DFT results

r2SCAN+rVV10 run on vitreous WO3, one He atom, TS geometry at one supercell's bottleneck, centred 3.44 Å from the nearest atom of the empty host, with a closest He–O contact of 3.43 Å (remark: a learned potential made the glass; its cells are open ones, with large voids; the top is approximate, as no saddle converged) finished: q_Bader(He) = 0.00 e, max. atomic displ. (host atoms) = 0.02 Å, strain energy of the glass network = 0.00 eV
r2SCAN+rVV10 run on vitreous SnO2, one He atom, guest stationary in the most stable position of one cell, its centre 2.41 Å from the nearest atom of the empty glass, nearest guest–host pair He–O at 2.47 Å (remark: a learned potential made the glass) finished: q_Bader(He) = -0.02 e, max. atomic displ. (host atoms) = 0.06 Å, strain energy of the glass network = 0.01 eV
DFT-r2SCAN run on titanium trialuminide (I4/mmm), He bound to the Ti vacancy, He adjacent to 12 Al finished: He Bader charge = -0.12 e, volume of the He atom's Bader basin = 6.2 Å³
DFT-r2SCAN run on zinc(II) sulfide (F-43m), He in an interstitial site at the intrinsic (111) stacking fault, defect charge of 0 finished: Bader charge on He at the most stable fault site = -0.06 e, d_NN(He), lowest-energy fault site = 2.475 Å, net atomic charge of He from Bader analysis, far from the fault = -0.06 e, He nearest-neighbour distance far from the fault plane = 2.395 Å, relaxation volume at a bulk-like site far from the fault plane = 4.5 Å³
r2SCAN+rVV10 run on amorphous Sc2O3, one He atom, at one cell's bottleneck, in a ring of 3 Sc and 3 O atoms, centred 1.82 Å from the nearest atom of the undisturbed glass, closest contact He to Sc 1.92 Å, at the transition state (remark: a learned potential made the glass) finished: q_Bader(He) = -0.04 e, max. atomic displ. (host atoms) = 0.19 Å, strain energy of the glass network = 0.27 eV
DFT-r2SCAN run on Al (Fm-3m), interstitial He, most stable site, He next to 6 Al finished: He Bader charge = -0.27 e, volume of the He atom's Bader basin = 5.0 Å³
RPBE run on cobalt metal (P63/mmc), He interstitial migration, ferromagnetic state, highest-energy saddle for three-dimensional migration, He–Co coordination number 3 finished: He Bader charge = -0.14 e, volume of the He atom's Bader basin = 3.5 Å³, He site moment, m(He) = 0.02 μ_B, change in total magnetic moment relative to the perfect crystal = -0.3 μ_B